{"compound": "oxygen interstitial near the heterointerface of an amorphous Hf0.5Zr0.5O2 film on amorphous SiO2", "system": "z = 5.8 Å into a-Hf0.5Zr0.5O2 (z = 0 at interface 2), nearest bonded atoms 2 O at q = +2, 1 Hf and 2 Zr at q = -2", "method": "HISS", "remark": "one site in one model; the defect moves or rebonds away from this site; not converged with the cell's size; its depth differs with its charge; the same calculation in HSE06 missed its lab check", "ε(0/-2) − E_VBM, a-Hf0.5Zr0.5O2 [eV]": 2.40}